{"formula": "cubic Ba2SmSbO6", "sg": "No. 225", "case": "(311) surface plane", "xc": "r2SCAN", "remark": "may be polar", "surface formation energy [J/m²]": 1.5}